First-principles data

hybrid DFT (HSE06) gives AgInSiSe₄(110) surface (I-4, No. 82) (terminated by a half layer of Se, with In beneath, from the bulk band edges) an E_vac − E_CBM of 3.61 eV. r2SCAN+rVV10 with HSE06 band edges gives an O atom occupying an As lattice site (OAs) in CdAs₂ (I4₁22, No. 98) (remark: further charges may be stable) a (+1/0) level relative to the valence band maximum of 0.92 eV and a (+1/0) level's depth below the conduction band minimum of 0.01 eV.